First-principles data

Al₂O₃ (amorphous), reaction Al-O + NH3 → Al-NH2 + H-O of one molecule with one Al-O bond, one typical bond, r = 1.77 Å, θ(Al–O–Al) = 115°/118° to it, nearest neighbors of attacked Al: 4 O, of leaving O: 3 Al
functional: rev-vdW-DF2 on r2SCAN+rVV10 geometries
remark: barely checked against measurements; a learned potential made the glass; other bonds change too; probably about 0.2 eV too low, to judge by coupled cluster on molecules; the search is unsure in glasses with a metal; includes the molecule's move from another atom, where it may react more easily; the attacked bond doesn't fully break; a higher saddle may lie on the way
activation barrier (from the molecule's lowest state beside the bond): 1.38 eV